First-principles data

| compound | symmetry | theory | result |
|---|---|---|---|
| ordered CaGa0.5Al3.5 | P4mm | DFT (r2SCAN) | formation enthalpy -0.27 eV/atom |
| Ca3Ni8Cu | R-3m | DFT (r2SCAN) | average QTAIM atomic volume of Ca 12.5 Å3; average QTAIM atomic volume of Ni 14.8 Å3; average QTAIM atomic volume of Cu 16.3 Å3 |